Simulation summary

r2SCAN gives Ca3NS (C2/c) a m*_DOS (electrons) of 2.2 m0, a N_c at 300 K of 7.9e+19 cm⁻³, an energy offset of the next same-spin conduction band of 0.18 eV, an effective hole mass of 7.1 m0, a valence band DOS mass of 6.3 m0 and a N_V (300 K) of 4e+20 cm⁻³. r2SCAN predicts that Cs4RuO5 (C2) has a m*_DOS (electrons) of 17 m0, a N_c at 300 K of 1.7e+21 cm⁻³, an energy offset of the next same-spin conduction band of 0.02 eV, an effective hole mass of 17 m0, a valence band DOS mass of 10 m0 and a N_V (300 K) of 8e+20 cm⁻³. r2SCAN+U gives Ag2NiCoF7 (Imma) a m*_DOS (electrons) of 9.3 m0, a N_c at 300 K of 7.1e+20 cm⁻³, an energy offset of the next same-spin conduction band of 0.00 eV, an energy of the opposite-spin conduction band minimum above the CBM of 1.84 eV, an effective hole mass of 5.6 m0 and a valence band DOS mass of 5.3 m0. r2SCAN gives Rb3K2UO6 (C2/m) a m*_DOS (electrons) of 15 m0, a N_c at 300 K of 1.4e+21 cm⁻³, an effective hole mass of 9.4 m0, a valence band DOS mass of 11 m0 and a N_V (300 K) of 9e+20 cm⁻³. r2SCAN predicts that Ba2YbTaO6 (R-3) has a m*_DOS (electrons) of 6.7 m0, a N_c at 300 K of 4.4e+20 cm⁻³, an energy offset of the next same-spin conduction band of 2.73 eV, an energy of the opposite-spin conduction band minimum above the CBM of 2.61 eV, an effective hole mass of 3.8 m0 and a valence band DOS mass of 3.8 m0. r2SCAN+rVV10 gives RbTlOsCl6 (C2) a m*_DOS (electrons) of 8.7 m0, a N_c at 300 K of 6.4e+20 cm⁻³, an energy offset of the next same-spin conduction band of 0.02 eV, an effective hole mass of 11 m0, a valence band DOS mass of 10 m0 and a N_V (300 K) of 8.2e+20 cm⁻³. r2SCAN+rVV10 gives (O2)FeF6 (P-1) a m*_DOS (electrons) of 35 m0, a N_c at 300 K of 5.3e+21 cm⁻³, an energy offset of the next same-spin conduction band of 0.64 eV, an effective hole mass of 19 m0, a valence band DOS mass of 18 m0 and a N_V (300 K) of 1.9e+21 cm⁻³. r2SCAN+U gives CrV2O6 (P-1) a m*_DOS (electrons) of 4.4 m0, a N_c at 300 K of 2.3e+20 cm⁻³, an energy of the opposite-spin conduction band minimum above the CBM of 0.23 eV, an effective hole mass of 6.0 m0 and a valence band DOS mass of 7.1 m0. r2SCAN+U predicts that Mn3SiS2F6 (C2) has a m*_DOS (electrons) of 0.63 m0, a N_c at 300 K of 1.3e+19 cm⁻³, an energy offset of the next same-spin conduction band of 0.44 eV, an effective hole mass of 2.7 m0, a valence band DOS mass of 3.2 m0 and a N_V (300 K) of 1.4e+20 cm⁻³. r2SCAN+U gives Li4NiSbO6 (C2) a m*_DOS (electrons) of 11 m0, a N_c at 300 K of 8.8e+20 cm⁻³, an effective hole mass of 14 m0, a valence band DOS mass of 12 m0 and a N_V (300 K) of 1e+21 cm⁻³. r2SCAN+U+rVV10 predicts that Tl2VCl6 (I4/mmm) has a m*_DOS (electrons) of 1.3 m0, a N_c at 300 K of 3.7e+19 cm⁻³, an energy offset of the next same-spin conduction band of 0.03 eV, an energy of the opposite-spin conduction band minimum above the CBM of 0.81 eV, an effective hole mass of 3.5 m0 and a valence band DOS mass of 3.9 m0. r2SCAN+U+rVV10 predicts that Tl2Hg2NiCl8 (C2/m) has a m*_DOS (electrons) of 12 m0, a N_c at 300 K of 9.9e+20 cm⁻³, an energy offset of the next same-spin conduction band of 0.19 eV, an effective hole mass of 5.1 m0, a valence band DOS mass of 7.8 m0 and a N_V (300 K) of 5.4e+20 cm⁻³.